Calculated properties

Calculations on CoBe3Zn2 (R-3m, #166) with the learned potential PET-OMATPES, at its own relaxed structure and not DFT's yield a MLIP-relaxed volume of 10.12 Å^3/atom, an E_f (MLIP energies, MLIP-relaxed geometries) of -0.108 eV/atom and a MLIP energy above competing phases (MLIP-relaxed structures) of 50 meV per atom.
With the learned potential PET-MAD, at its own relaxed structure and not DFT's, we obtain for Mg2Pt12As7 (P-6) a MLIP-relaxed volume of 17.29 Å^3/atom, an E_f (MLIP energies, MLIP-relaxed geometries) of -0.290 eV/atom and a MLIP energy above competing phases (MLIP-relaxed structures) of 263 meV per atom.